{"formula": "monoclinic NbAs₂", "sg": "#12", "case": "(10-1) facet", "xc": "r²SCAN", "surface formation energy [J m⁻²]": 1.06}
{"formula": "trigonal Tl₂SnSb₂Se₆", "sg": "#162", "xc": "GGA-PBEsol", "shear modulus G [GPa]": 17, "modulus of elasticity [GPa]": 43}
{"formula": "hexagonal Ta₃AlC₂", "sg": "#194", "case": "(10-10) facet", "xc": "r²SCAN", "surface formation energy [J m⁻²]": 2.28}
{"formula": "rhombohedral Zn₂TeSe", "sg": "#160", "xc": "r2SCAN+rVV10", "ΔHf [eV per atom]": -0.65}